r²SCAN+rVV10 run on perovskite modification of NaTaO3, (110)-oriented film under -2% biaxial strain, Pnma phase (remark: not checked against measurements) finished: mean bond length of Na = 2.451 Å, shortest bond of Na = 2.283 Å, effective coordination number of Na = 7.2, largest displacement of Na from its ideal site = 0.22 Å, mean bond length of Ta = 1.973 Å, shortest bond of Ta = 1.958 Å